Computed values

According to scalar-relativistic CCSD(T), the Zr–In pair (neutral atoms, isolated) (lowest-energy electronic solution found, head-on encounter, energy as ECM) (remark: not checked against measurements; less sure, as one determinant describes the pair poorly) has a distance of closest approach (at 10 eV) of 1.795 Å.

At the PBEsol ΔSCF on r2SCAN+rVV10 geometries level, a C atom (in CH3; bonded to 3 H, and to Ir of the surface) of the adsorbed product of the step GaMe3 → GaMe2* + Me* on clean Ir(111) (coverage = 0.98/nm2) (remark: not checked against measurements; the product may have lower forms) shows a core-level C 1s binding-energy shift (relative to C bonded to 3 H and Ga in gaseous GaMe3, after adding the adsorbate-free surface's work function) of -1.21 eV.

According to transition-state theory on rev-vdW-DF2//r2SCAN+rVV10, the reaction O-[C3H9Si]* + MoO2Cl2 → O-MoO2Cl* + [C3H9Si]Cl at a full inhibitor layer of (dimethylamino)trimethylsilane (bound by SiMe3(NMe2) + H* → SiC3H9* + C2H7N; 3.0 per nm²), less one molecule per cell, on hydroxylated monoclinic ZrO2(-111) with 4.5 bridging OH nm⁻² (1.33 nm² surface unit cell, gas-phase pressure of 10 Pa) (remark: not checked against measurements; with estimated vibrations) has a log10 of the net rate per site in s⁻¹, ignoring competing reactions (250 °C) of -0.6, a log10 of the net rate per site in s⁻¹, ignoring competing reactions (400 °C) of 0.0 and a log10 of the net rate per site in s⁻¹, ignoring competing reactions (550 °C) of -0.3.

At the PBE0-D3(BJ)//ωB97X-D3(BJ) level, the gas-phase ion-pair formation e⁻ + IrCp(CO)(NH3) → IrCp(NH3)⁻ (rearranged) + CO⁺ + e⁻ (remark: not checked against measurements) shows a thermochemical threshold energy at 0 K of 16.79 eV.